First-principles data

formula & space group & method & remark & energy relative to the composition-weighted average of Zn$_5$SeTe$_4$ and Hg$_5$SeTe$_4$ in their I$\bar{4}$ forms [meV per atom] \\
\hline
HgZn$_4$SeTe$_4$ & No. 1 & hybrid DFT (HSE06) & doubtful: it includes the strain energy of another functional's geometry & 4.117 \\